DFT results

With PBEsol+DMFT, we obtain for W2Co3Cu (space group R-3m) a computed E$_{g}$ of 0.00 eV.
With PBEsol, we obtain for Y2NS (space group P63/mmc) (on the lattice of Sc2NS) a computed E$_{g}$ of 0.00 eV.
With HSE06, we obtain for Ca$_{2}$IrRhAg (space group #8) a computed E$_{g}$ of 0.00 eV.
With HSE06, we obtain for AlB2-type titanium diboride (space group #191) (-0.75% [11-20] uniaxial strain) a computed E$_{g}$ of 0.00 eV. As measured, unstrained TiB2 (P6/mmm) has a band gap of 0 eV (a metal, no gap).
Calculations on RbAgH$_{2}$I$_{4}$ (space group #23) with HSE06 yield a computed E$_{g}$ of 3.98 eV.
Calculations on Ge$_{5}$SiN$_{8}$ (space group #216) ((111) in-plane biaxial strain of +0.75%) with HSE12s yield a computed E$_{g}$ of 3.33 eV.
With HISS+SOC, we obtain for LiAg$_{3}$I$_{4}$ (space group #121) ((001) in-plane biaxial strain of +2%) a computed E$_{g}$ of 3.17 eV.
Calculations on CaYGaSi (space group #38) with SCAN yield a computed E$_{g}$ of 0.00 eV.
With r²SCAN, we obtain for Tl$_{4}$SbPBi$_{2}$ (space group #82) (keeping the In$_{4}$SbPBi$_{2}$ lattice) a computed E$_{g}$ of 0.00 eV.
With HSE06, we obtain for Ti$_{2}$Pt$_{2}$Ni$_{2}$InAl (space group #115) a computed E$_{g}$ of 0.00 eV.
Calculations on VSn (space group #191) with N12-SX yield a computed E$_{g}$ of 0.00 eV.
With MS-PBEl, we obtain for MgZn$_{2}$SeTe$_{2}$ (space group #156) (+1.2% [0001] uniaxial strain) a computed E$_{g}$ of 0.91 eV.
Calculations on In$_{4}$GaAs$_{5}$ (space group #82) with PBEsol yield a computed E$_{g}$ of 0.00 eV. Experimentally, Ga0.2In0.8As (alloy, F-43m) has a band gap of 0.51 eV (film, 300 K, direct, epitaxial single crystal on (100) GaAs, n = 1e17 to 1e18 cm-3, electroreflectance).
Calculations on PbBe$_{4}$SSe$_{4}$ (space group #119) with DD-r2SCANH yield a computed E$_{g}$ of 1.32 eV.
With r²SCAN, we obtain for Cu2Sn (space group P-3m1) (on the lattice of Cu2Al) a computed E$_{g}$ of 0.00 eV.
With HSE06, we obtain for SrTaPt (space group #129) a computed E$_{g}$ of 0.00 eV.
Calculations on SnH$_{4}$ (tin tetrahydride) (space group #15) (under 2 GPa) with HSE06+D3 yield a computed E$_{g}$ of 5.20 eV.
With HSE06, we obtain for Cu$_{3}$InSnSe$_{2}$ (space group #166) a computed E$_{g}$ of 0.00 eV.
Calculations on TiGeSi (space group #22) with HISS yield a computed E$_{g}$ of 0.00 eV.
With HISS, we obtain for AlGe$_{3}$C$_{3}$N (space group #6) a computed E$_{g}$ of 3.36 eV.
With BEEF-vdW, we obtain for Ti2CN (space group I41/amd) a computed E$_{g}$ of 0.00 eV.
Calculations on MgTa$_{2}$Zr (space group #99) (keeping the MgHf$_{2}$Zr lattice) with r²SCAN yield a computed E$_{g}$ of 0.00 eV.
With DD-RSH-CAM, we obtain for BaZrF$_{6}$ (barium fluorozirconate) (space group #225) (keeping the SrZrF$_{6}$ lattice) a computed E$_{g}$ of 13.56 eV.
Calculations on YZrSb (space group P4/nmm) with GAM yield a computed E$_{g}$ of 0.00 eV.
Calculations on MoAl (space group #51) with revTPSS yield a computed E$_{g}$ of 0.00 eV.
With r²SCAN, we obtain for In$_{4}$N$_{2}$PAs (space group #121) a computed E$_{g}$ of 0.00 eV.
With HSE06, we obtain for BeMn$_{3}$Te$_{4}$ (space group #156) (remark: not the ground state) a computed E$_{g}$ of 1.62 eV.
Calculations on Ga$_{3}$Al$_{2}$P$_{2}$As$_{3}$ (space group #160) with DD-RSH-CAM+SOC yield a computed E$_{g}$ of 1.80 eV.
Calculations on monoclinic aluminium niobate ((001) in-plane biaxial strain of -1%) with PBEsol yield a computed E$_{g}$ of 3.59 eV.
With M06-SX, we obtain for GePb10C (space group P3m1) a computed E$_{g}$ of 0.00 eV.
With LDA (VWN), we obtain for LaFeGa5 (space group P4/mmm) (remark: not the ground state; doubtful) a computed E$_{g}$ of 0.00 eV.
With DD-RSH-CAM, we obtain for rock-salt NaCl (space group Fm-3m) a computed E$_{g}$ of 8.76 eV. In experiments on NaCl (Fm-3m), the band gap is 8.8 eV (cubic).